Computed values

| crystal | space group | system | functional | remark | a_iso(¹⁹F) [MHz] | axial component b of the fluorine-19 hyperfine interaction (A∥ = a_iso + 2b) [MHz] | net spin within the atom's Voronoi cell [electrons] |
|---|---|---|---|---|---|---|---|
| monoclinic zirconium(IV) oxide | No. 14 | F(O)–La(Zr) complex, charge +1, spin 1/2, on the O site with 3 Zr at a mean 2.09 Å, about C1 symmetry, nucleus: F with 2 Zr at 2.10 to 2.25 Å and 1 La at 2.32 Å, part of the defect, 3.11 Å from the atom with the most spin | DD-PBE0 on HSE06 geometries | a lower, rearranged state exists | -0.13 | 1.28 | 0.000 |